reaction MoOF4(g) + 2 H2O(g) → Mo(s) + 3/2 O2(g) + 4 HF(g); ωB97M(2) with measured sublimation enthalpies (remark: the same calculation in ωB97M-V missed its lab check); reaction enthalpy at 298 K: 7.55 eV
the reaction [RuF5]2(g) + 11/2 SiH4(g) → Ru2Si3(s) + 5/2 SiF4(g) + 11 H2(g); ωB97M(2) with measured sublimation enthalpies and rev-vdW-DF2's formation energy of the solid (remark: the same calculation in ωB97M-V missed its lab check); reaction enthalpy at 298 K: -25.91 eV
reaction Ru(CH3)Cp(CO)2(g) + 8 O2(g) → Ru(s) + 6 CO2(g) + 2 CO(g) + 4 H2O(g); ωB97M-V with measured sublimation enthalpies (remark: this method missed its lab check); reaction enthalpy at 298 K: -34.35 eV
reaction 1/2 [RhCl(PF3)2]2(g) + 1/6 B2H6(g) → Rh(s) + 1/3 BCl3(g) + 2 PF3(g) + 1/2 H2(g); ωB97M-V with measured sublimation enthalpies (remark: this method missed its lab check); reaction enthalpy at 298 K: 0.09 eV
reaction Mo(PF3)6(g) + Si2Cl6(g) + 3 H2(g) → MoSi2(s) + 6 PF3(g) + 6 HCl(g); ωB97M-V with measured sublimation enthalpies and rev-vdW-DF2's formation energy of the solid (remark: this method missed its lab check); reaction enthalpy at 298 K: 5.19 eV
reaction Cu(dmap)2(g) → Cu(s) + 2 CH3N(CH3)CH2C(CH3)O(g) + H2(g), dmap: 1-dimethylamino-2-propoxide; ωB97M-V with measured sublimation enthalpies (remark: this method missed its lab check); reaction enthalpy at 298 K: 0.30 eV
reaction Co(acac)2(g) + Si2H6(g) → CoSi2(s) + 3 C2H2(g) + 4 CO(g) + 7 H2(g), acac: acetylacetonate; ωB97M(2) with measured sublimation enthalpies and rev-vdW-DF2's formation energy of the solid (remark: the same calculation in ωB97M-V missed its lab check); reaction enthalpy at 298 K: 8.78 eV
the reaction Ir(EtCp)(cod)(g) + 9/2 CH3CH(CH3)OH(g) → Ir(s) + 9/2 CH3C(CH3)O(g) + 15/2 C2H4(g), cod: 1,5-cyclooctadiene; ωB97M-V with measured sublimation enthalpies (remark: this method missed its lab check); reaction enthalpy at 298 K: 5.19 eV